Simulation summary

compound; case; theory; remark; shortest interfacial Al-N bond, adsorbate Al to substrate N [Å]; largest change in Al–C bond distance upon adsorption [Å]
AlMe3 adsorbed on TiN(111), with a full layer of NH in the places of the next N; not dissociated, surface concentration 1.08E14 cm-2; r2SCAN+rVV10; an idealized termination; 2.04; 0.052